Computed values

compound & theory & spacing [Å] \\
\hline
rutile-structured TiO$_2$(110) covered by Pb(111) & r2SCAN+rVV10 & 2.31 \\